Simulation summary

Os_Si in β-Si3N4 (charge +2, spin 1, about Cs symmetry, nucleus: Si with 4 N at 1.71 to 1.76 Å, 3.02 Å from the atom with the most spin, mean of 2 alike) was studied in HSE (remark: the ground state is unsure), where its net spin on the atom (in its Voronoi cell) equals 0.011 electrons, its net s spin on the atom (in its PAW sphere) equals 0.001 electrons, its net p spin on the atom (in its PAW sphere) equals 0.004 electrons and its net d spin on the atom (in its PAW sphere) equals 0.003 electrons.